First-principles data

## Ba2SrSnSe4 in P2/m
HSE06 results
theoretical VBM–CBM gap: 2.4 eV

## triclinic C31H34Co3O6P3 in P1
r2SCAN+rVV10 results
occupation n_3d per Co atom: 7.8
cobalt 3d band centre (filled states only, valence band top at zero): -1.80 eV
occupation n_1s per H atom: 0.6
hydrogen 1s band centre (filled states only, valence band top at zero): -6.05 eV
occupation n_2p per C atom: 2.9
carbon 2p band centre (filled states only, valence band top at zero): -5.36 eV

## orthorhombic Ga2InSr8 in Imm2
r2SCAN results
local magnetic moment on Ga: -0.13 μ_B

## tetragonal Au2BaGaGe in I-4m2
r2SCAN results
occupation n_4p per Ga atom: 2.3
occupied Ga 4p band centre relative to EF: -3.18 eV
occupation n_4s per Ge atom: 1.7
occupied Ge 4s band centre relative to EF: -8.25 eV
occupation n_4p per Ge atom: 3.1
occupied Ge 4p band centre relative to EF: -3.09 eV

## tetragonal Ga8Zn in I4/mmm
r2SCAN results
mean Bader atomic volume of zinc: 16.1 Å³
mean Bader atomic volume of gallium: 18.1 Å³

## tetragonal AgCu3La2Sn4 in P-4m2
r2SCAN results
volume-specific absorption cross-section σ_abs/V of a small sphere in H₂O (400–700 nm): 16 μm²/μm³
volume-specific absorption cross-section σ_abs/V of a small sphere in H₂O (700–1350 nm): 6.8 μm²/μm³

## orthorhombic GaTb in Cmcm
r2SCAN results
mean Bader atomic volume of terbium: 20.1 Å³
mean Bader atomic volume of gallium: 28.0 Å³

## monoclinic IrLa2Pt in P2_1/m
r2SCAN results
real dielectric function ε1(633 nm): 8.9
absorptive part ε2 of the complex permittivity for 633 nm light: 25